bare TiN(100), Cl atom (in Cl4Ta; bonded to Ta, and to Ti of the surface; one of 4 alike) of the adsorbed product of the step TaCl5 → TaCl4* + Cl*, coverage 0.86 per nm² by r2SCAN+rVV10 (remark: the product may have lower forms) -> bond length Cl-Ta 2.41 Å, bond length Cl-Ti (to the surface) 2.53 Å, height above the adsorbate-free surface's top heavy atom 2.5 Å
Si₂CN₄ (space group Aea2), Co interstitial by r2SCAN meta-GGA -> distance from the Co atom to its nearest neighbour, N (charge +2) 2.07 Å, distance from the Co atom to its nearest neighbour, N (charge +1) 2.13 Å, distance from the Co atom to its nearest neighbour, N (charge 0) 1.88 Å, distance from the Co atom to its nearest neighbour, C (charge -2) 1.87 Å, distance from the Co atom to its nearest neighbour, C (charge -3) 1.83 Å
HfO₂ (space group Pca2₁), Sc–Si defect pair (Sc_{Hf}–Si_{Hf}), lowest-energy structure taken separately for each charge by HSE06 hybrid DFT (remark: the pair may not be bound; not checked against measurements) -> change in formation energy at a hydrostatic volume change of -1.5% (charge -3, Fermi level at the valence band top) 212 meV, change in formation energy at a hydrostatic volume change of +1.5% (charge -3, Fermi level at the valence band top) -206 meV, change in formation energy at -2% biaxial strain in the (001) plane (charge -3, Fermi level at the valence band top) 349 meV, change in formation energy at +2% biaxial strain in the (001) plane (charge -3, Fermi level at the valence band top) -528 meV, change in formation energy at -1% strain under uniaxial stress along [100] (charge -3, Fermi level at the valence band top) 6 meV, change in formation energy at +1% strain under uniaxial stress along [100] (charge -3, Fermi level at the valence band top) -26 meV
bare Ru(0001), band of the rock of CH3 bonded to C (mixed with the O-C stretch of CH bonded to two C and O; the 2nd highest in wavenumber of 4 such; one mode per cell) at the reacting site after the step AlMe2(OiPr) → AlMe(OiPr)* + Me*, 1.0 nm² cell by r2SCAN+rVV10 (remark: such values missed their lab check in r2SCAN+rVV10; the product may have lower forms) -> harmonic wavenumber 1116 cm-1
amorphous Ru60W15C25, melt-quenched, atoms at rest by PBEsol + Kubo-Greenwood (remark: the same calculation in r2SCAN missed its lab check on glasses; some light atoms bonded to each other; a learned potential made the glass) -> residual resistivity 132 μΩ cm
bare Ir(111) surface, ordered monolayer of the thiol C12H10S (R-SH → RS* + ½ H2, R = biphenyl-4-yl) by optB88-vdW on rev-vdW-DF2 geometries (remark: this kind of calculation missed its lab check) -> packing density with the lowest energy per molecule (out of 3.93, 4.49 and 5.24) 3.93 molecules/nm²
O at an interstitial site in amorphous In-Ga-Zn oxide (In:Ga:Zn = 1:1:2 at. ratio), at a site where it rests at charge 0 as a peroxide ion, with O bonded to Ga at 1.89 Å, Ga at 1.97 Å, and O bonded to Zn at 2.10 Å, In at 2.14 Å, Fermi level at the conduction band minimum, against ½O2 by HSE06 hybrid DFT (remark: a learned potential made the glass; not checked against measurements, and a related check on crystals missed; one site in one model; includes a lasting rearrangement of the glass) -> formation energy (charge -2) -1.45 eV
α-Al₂O₃, C–vacancy defect pair (C_{O}–Va_{O}), total magnetization (μB): 1 for q = +3, 0 for q = +2 by r2SCAN meta-GGA (remark: it has rearranged away from the named sites; one charge is never the lowest (negative U); such barriers missed their lab check, and real ones can be far lower) -> classical capture barrier from the configuration-coordinate curves (hole capture at charge +2) 0.00 eV, Marcus capture barrier (hole capture at charge +2) 0.00 eV
Ru₂Al₃ (space group I4/mmm), vacancy-assisted Pd migration, initial configuration Pd on Al site plus V(Al), ground-state pair has Pd shifted to the Ru site by r2SCAN meta-GGA (remark: not checked against measurements; the host rearranges differently round the pair and the lone vacancy) -> solute-vacancy binding energy (positive if they attract) 0.58 eV
a Ga vacancy near the interface of Al2O3 on As-terminated In0.5Ga0.5As(001), 8.4 Å into the In0.5Ga0.5As from interface 2, the lower As-terminated (001) face of In0.5Ga0.5As against Al2O3, at a site bonded to 4 As by HSE06 hybrid DFT (remark: one site in one model; one charge is only metastable; this method missed its lab check) -> transition level above valence band of In0.5Ga0.5As (-2/-3) 0.56 eV, transition level below conduction band of In0.5Ga0.5As (-2/-3) -0.04 eV, transition level above valence band of amorphous Al2O3 (-2/-3) 4.15 eV, transition level below conduction band of amorphous Al2O3 (-2/-3) 1.29 eV
beta-Ga₂O₃, Zr–H defect pair (Zr_{Ga}–Hᵢ), defect charge 0, Ga site with CN = 6, host d(Ga–O) = 1.94–2.07 Å by r2SCAN meta-GGA -> Bader charge of O (mean over 2 atoms 1.8 Å from the defect's centre) -1.29 e, Bader charge of Ga (mean over 2 atoms 2.3 Å from the defect's centre) 1.89 e, Bader charge of O (mean over 2 atoms 2.5 Å from the defect's centre) -1.32 e, Bader charge of O (one atom 2.6 Å from the defect's centre) -1.29 e, Bader charge of O (one atom 2.8 Å from the defect's centre) -1.30 e, Bader charge of Ga (one atom 3.0 Å from the defect's centre) 1.90 e
Al(N(CH3)2)2I adsorbed on Al/Cu-terminated θ-CuAl2(101) by rev-vdW-DF2 -> shortest bond from adsorbate Al to surface Cu 2.39 Å, shortest bond from adsorbate Al to surface Al 2.84 Å, shortest bond from adsorbate N to surface Al 1.99 Å, longest Al-N bond length within the adsorbate 2.00 Å, longest C-N bond length within the adsorbate 1.49 Å, Al-I bond length within the adsorbate 2.55 Å
F_O in amorphous In-Ga-Zn-O (In:Ga:Zn = 3:1:2), mean value over the sites by r2SCAN meta-GGA (remark: a learned potential made the glass; not checked against measurements; a lower hop is often missed; one hop doesn't show how mobile it is; the sites that gave a value needn't be typical) -> lowest single-hop barrier (charge +1, F moves to another place) 1.20 eV
N2 adsorbed on Rh(111) precovered with 1.9 acac per nm², 1.57 nm² cell, acac: acetylacetonate by RPBE//rev-vdW-DF2 (remark: the same calculation in rev-vdW-DF2 missed its lab check on clean surfaces) -> adsorption energy (negative if bound) -0.09 eV
amorphous Ta2O5 with 4.7 OH per nm², surface O atom (bonded to H and Ta, and to Mo of the adsorbate; 1.9 Å below the adsorbate-free surface's top heavy atom) beside intact adsorbed MoO2Cl2, coverage 0.79 per nm² by r2SCAN on r2SCAN+rVV10 geometries (remark: one small patch, and a learned potential made the glass; the surface is metastable, as it has a lower form) -> Bader charge of O (ground state) -1.23 e, Bader charge of O (with the core hole, counting its charge) -0.79 e
β-Si₃N₄(0001) surface terminated with 6.0 NH₂ and 6.0 NH per nm², band of the N-H stretch of hydrogen-bonded NH2 bonded to Hf and Si (the lower in wavenumber of 2 such; one mode per cell) at the reacting site after the step N-HfCl3* + NH3 → N-HfCl2(NH2)* + HCl (earlier: HfCl4 binds at N-H and loses Cl as HCl), cell covering 1.5 square nanometres by r2SCAN+rVV10 (remark: not checked against measurements; the product may have lower forms) -> infrared intensity (per cell, field normal to the surface) 19 km/mol
initially bare MgO(100) after replacing 8.5 O per nm² with S, simulation cell with a 1.41 nm² cross-section parallel to the surface by r2SCAN+rVV10 (remark: a rebuilt layer, which a real surface needn't reach) -> shift of the vacuum level from the unmodified surface (against the potential deep in the slab) 1.46 eV
clean Mo(110) surface, band of the symmetric Mo-Cl stretch of Cl bonded to three Mo (mixed with the symmetric W-Cl stretch of Cl bonded to Mo and W; one mode per cell) at the reacting site after the step WCl5 → WCl4* + Cl*, cell covering 1.1 square nanometres by r2SCAN+rVV10 (remark: not checked against measurements; the product may have lower forms) -> infrared intensity (per cell, field normal to the surface) 3.2 km/mol
clean Al(111) surface, N atom (bonded to 2 C and Si) of intact adsorbed SiMe2(NMe2)2, surface concentration Γ = 0.91 nm⁻² by RPBE ΔSCF on r2SCAN+rVV10 geometries (remark: its lab check passed, but had no case like this; the hole is probably overscreened in this small cell; a charge-transfer final state, so the main line may lie higher) -> core-level N 1s binding energy (from the Fermi level, calibrated to one measured line) 400.14 eV
parallel-stacked bilayer WS₂ along the AbA BcB → AbA CaC sliding path, biaxial strain ε = -2%, site order: bottom to top, uppercase = anion by rev-vdW-DF2 (remark: not checked against measurements) -> peak interlayer shear stress 477 MPa
Si, S–Sb defect pair (S_{Si}–Sb_{Si}), lowest-energy structure taken separately for each charge by HSE06 hybrid DFT -> relaxation volume (charge +1, Fermi level at the valence band top) 10.2 Å³, relaxation volume (charge +1, Fermi level at the conduction band bottom) 7.4 Å³, slope of the formation energy with tensile biaxial strain in the (001) plane (charge +1, Fermi level at the valence band top) -79 meV/%, slope of the formation energy with tensile strain under uniaxial stress along [110] (charge +1, Fermi level at the valence band top, minimum over orientations) -84 meV/%, slope of the formation energy with tensile strain under uniaxial stress along [110] (charge +1, Fermi level at the valence band top, maximum over orientations) 10 meV/%
reactant complex of the gas-phase protolysis Rh(Me-amd)(CO)2 + N2H4 → Rh(NH2NH)(CO)2 + HMe-amd, singlet; HMe-amd: N,N'-dimethylacetamidine, Me-amd: N,N'-dimethylacetamidinate by PW6B95-D3(BJ)//ωB97X-D3(BJ) (remark: not checked against measurements) -> enthalpy at 298 K relative to the separated reactants -15.4 kJ/mol
OH-terminated α-cristobalite SiO₂(101) with 4.9 OH nm⁻² as single silanols, reaction O-AlMe2* + MeOH → O-AlMe(OMe)* + CH4 (co-reactant's ligand exchange; following O-H* + AlMe3 → O-AlMe2* + CH4; the grafted Al is bonded to one O and one OH of the surface), calculated in a cell of 1.63 square nanometers by r2SCAN+rVV10 -> Al-O distance at the transition state (a bond that the reaction forms) 1.89 Å, H-O distance at the transition state (a bond that the reaction forms) 1.30 Å, H-C distance at the transition state (a bond that the reaction forms) 1.41 Å, O-H distance at the transition state (a bond that the reaction breaks, shorter of two) 1.12 Å, O-H distance at the transition state (a bond that the reaction breaks, longer of two) 1.22 Å, Al-C distance at the transition state (a bond that the reaction breaks) 2.07 Å
CoSi (space group P2₁3), He interstitial, additional low-energy He_i geometry, neighbours Si ×3 and Co ×4, nearest pristine-lattice Si site at 1.66 Å by PBEsol on rescaled r2SCAN geometries (remark: not checked against measurements) -> relative energy (above r2SCAN's most stable site, which has He next to 2 Co and 1 Si; without zero-point energy) -0.01 eV
indium-doped HfO₂ in the polar Pca2_1 phase, In on 6.25% of cation sites with compensating V_O on 1.56% of O sites, Hf₃₀In₂O₆₃ SQS (one configuration), (111) film strained biaxially by 0%, collective polarization reversal, o-t-o path by HSE06 on r2SCAN+rVV10 geometries -> calculated band gap (at the transition state) 5.19 eV
AlN, P on the Al site, total magnetization (μB): 0 for q = +2, 1 for q = +1 by HISS (remark: one charge is never the lowest (negative U); this method missed its lab check) -> transition level above valence band (+2/+1) 5.38 eV, transition level below conduction band (+2/+1) 1.23 eV
dissociation of adsorbed CH₃CCH into adsorbed CH₃CC and H on W(110) by r2SCAN+rVV10//rev-vdW-DF2 (remark: the same calculation in rev-vdW-DF2 missed its lab check) -> activation barrier from the adsorbed reactant 1.20 eV, energy of the transition state relative to the gas-phase reactant -3.71 eV
InGaZnO₄ glass, reaction Ga-O + H2O → Ga-OH + H-O of one molecule with one Ga-O bond, reaction at Ga in 4-fold O coordination, cleaving a representative 1.84 Å bond to O that is linked to 2 Ga and 1 Zn at 118° and 122° to the cleaved bond by r2SCAN+rVV10 (remark: not checked against measurements; a learned potential made the glass; other bonds change too; the search is unsure in glasses with a metal; includes a lasting rearrangement of the glass) -> energy of the molecule beside the bond before it reacts (relative to the free gas and the empty glass) 1.12 eV
protolytic cleavage of a ligand from TaBr₅ by HN(CH₃)₂ yielding Ta(N(CH₃)₂)Br₄ and HBr in the gas phase by transition-state theory with Eckart tunneling on PBE0-D3(BJ)//ωB97X-D3(BJ) (remark: the same calculation in ωB97M-V missed its lab check on rates; part of the path wasn't followed, so the barrier may be higher) -> log10 of the rate constant in cm³ molecule⁻¹ s⁻¹ (100 °C, high-pressure limit) -19.6, log10 of the rate constant in cm³ molecule⁻¹ s⁻¹ (200 °C, high-pressure limit) -18.7, log10 of the rate constant in cm³ molecule⁻¹ s⁻¹ (300 °C, high-pressure limit) -18.1, log10 of the rate constant in cm³ molecule⁻¹ s⁻¹ (400 °C, high-pressure limit) -17.7
GaN, Li–Mn defect pair (Li_{Ga}–Mn_{Ga}), charge -1, Cs symmetry, atom: the defect's Li, with 4 N as neighbours by r2SCAN meta-GGA -> on-site force constant (stiffest axis, with all other atoms held) 6.41 eV/Å², on-site force constant (middle axis, with all other atoms held) 5.84 eV/Å², on-site force constant (softest axis, with all other atoms held) 3.95 eV/Å²
V_O+F near the SiO₂/Si₀.₅Ge₀.₅(001) interface, with the Si₀.₅Ge₀.₅ strained to Si, in the Si₀.₅Ge₀.₅, 0.3 Å away from interface 1 by r2SCAN meta-GGA (remark: one site in one model; not checked against measurements) -> binding energy (positive if bound) relative to a free F atom (charge 0 before and after) 4.46 eV, binding energy (positive if bound) relative to a free F atom (Fermi level at the VBM of Si0.5Ge0.5) 4.68 eV, binding energy (positive if bound) relative to a free F atom (Fermi level at mid-gap of Si0.5Ge0.5) 4.53 eV, binding energy (positive if bound) relative to a free F atom (Fermi level at the CBM of Si0.5Ge0.5) 4.73 eV
cubic In₂O₃ (space group Ia-3) in which Bi replaces 3.12% of the In atoms (9.5×10²⁰ cm⁻³), neutral dopant in a periodic supercell, site coordinated by 6 O, undoped r2SCAN lattice parameters, site symmetry -3, without SOC by r2SCAN meta-GGA (remark: not checked against measurements; another form is close in energy, and other methods may prefer it) -> band velocity relative to the undoped band's (corrected for the array's band folding, conduction band, at the level that one electron per dopant would reach) 0.95, spectral weight kept by the unfolded band (conduction band, at the level that one electron per dopant would reach) 82 %, share of the band on Bi (conduction band, at the level that one electron per dopant would reach) 2.2 %, share of the band on the replaced atom before doping (conduction band, at the level that one electron per dopant would reach) 1.8 %